r2SCAN shifted to the HSE06 gap run on triclinic Sr4(BO3)2(O2) (P-1) finished: 589 nm refractive index along an indicatrix axis inclined at 8° to a = 1.63, 589 nm refractive index for polarization 20° off the c-axis = 1.68, refractive index at 589 nm in a direction 52° from the b axis = 1.72